DFT results

HSE06 gives the F–vacancy complex (F_i–V_Si) in silicon-I (charge 0, spin 1/2, about Cs symmetry, nucleus: F with 1 Si at 1.64 Å, part of the defect, 2.88 Å from the atom with the most spin) (remark: in a test radical the isotropic part was over 25% off the all-electron value) a smallest-magnitude principal value of the ¹⁹F hyperfine tensor of 110 MHz, a ¹⁹F hyperfine A-tensor eigenvalue with the second-largest absolute value of 113 MHz, a ¹⁹F principal hyperfine coupling constant (largest in magnitude) of 165 MHz and a core contribution to the ¹⁹F Fermi-contact hyperfine coupling of -10.6 MHz.

harmonic transition-state theory on optB88-vdW//rev-vdW-DF2 gives Ta(NH)F3* dissociation to Ta(NH)F2* + F* over ε-TaN(10-11) with N termination (remark: the same calculation in rev-vdW-DF2 missed its lab check on barriers; an earlier saddle may be higher) a log10 k_fwd (s⁻¹) at 200 °C of 9.1, a log10 k_fwd (s⁻¹) at 300 °C of 9.8, a log10 k_fwd (s⁻¹) at 400 °C of 10.4 and a log10 of the site-normalized backward rate constant in s⁻¹ at unit coverages, 300 °C of 4.6.